Formula & System & Theory & Remark & ¹¹⁹Sn isotropic hyperfine parameter [MHz] & Anisotropic ¹¹⁹Sn hyperfine coupling constant b (A∥ = a + 2b) [MHz] \\
\hline
rutile stannic oxide & pair made of an oxygen vacancy defect and aluminum replacing tin, charge +2, spin 1/2, about Cs symmetry, nucleus: Sn with 6 O at 2.04 to 2.10 Å, 4.91 Å from the atom with the most spin, mean of 2 alike & DD-PBE0 on HSE06 geometries & the isotropic part lacks core polarization & 10.9 & -0.47 \\
low quartz (silicon dioxide) & pair made of an oxygen interstitial and tin replacing silicon, charge +1, spin 1/2, about C1 symmetry, nucleus: Sn with 5 O at 1.88 to 2.24 Å, part of the defect, 2.2 Å from the atom with the most spin & DD-PBE0 on HSE06 geometries & the isotropic part lacks core polarization & 47.3 & 3.00 \\